{"compound": "AlN(10-10) fully terminated with F on the top Al atoms and H on the top N atoms, one per atom", "system": "recoil ejection of AlF from the surface, center-of-mass impulse on AlF along the outward normal, with its Al atom 1.56 Å below the highest atom and 3 Al-N bonds to the substrate, cell area 0.93 nm², T = 0 K", "method": "r2SCAN+rVV10 on r2SCAN geometries", "remark": "not checked against measurements", "energy to remove a neutral AlF fragment to infinity without any relaxation [eV]": 9.50}
{"compound": "reaction IrO(MeCp)* → IrO* + (MeCp)* on Ir(100)", "method": "harmonic transition-state theory on rev-vdW-DF2", "remark": "this method missed its lab check on barriers; an adsorbate's ring lies on the surface, and has nearly left its metal", "log10 of the forward rate coefficient in s⁻¹ at 200 °C": 10.6, "log10 of the forward rate coefficient in s⁻¹ at 300 °C": 11.0, "log10 of the forward rate coefficient in s⁻¹ at 400 °C": 11.3}
{"compound": "clean alpha-Al2O3 (0001)", "system": "band of the symmetric N-C stretch of CH3 bonded to N (mixed with the rock of CH3 bonded to N; the higher in wavenumber of 2 such; one mode per cell) at the reacting site after the step SiMe2(NMe2)2 → SiMe2(NMe2)* + NMe2*, 1.4 nm² per periodic cell", "method": "PBEsol", "remark": "not checked against measurements; other bonds also changed, which the equation doesn't show; the product may have lower forms", "IR band intensity per simulation cell (electric field along the surface normal) [km/mol]": 46}
{"compound": "Al6Re", "space_group": "Cmcm", "system": "0.2 at.% excess Re", "method": "r2SCAN + dilute-defect thermodynamics", "remark": "this method missed its lab check on diffusion in compounds; a lower path may exist; may not be converged with the cell's size", "c-axis effective activation energy for diffusion mediated by Re vacancies at 300 °C, E_f + Em [eV]": 7.08}